a-SiC:H (42 at.% H, Si40C44H60), reaction Si-H + H2S → Si-SH + H2 of one molecule with one Si-H bond, attack at Si bearing 1 H and 3 C, leaving H attached to 1 Si, one 1.51 Å bond chosen as representative | rev-vdW-DF2 on r2SCAN+rVV10 geometries (remark: not checked against measurements; the glass is a bond-switching model) | encounter complex energy relative to the infinitely separated molecule and glass 0.16 eV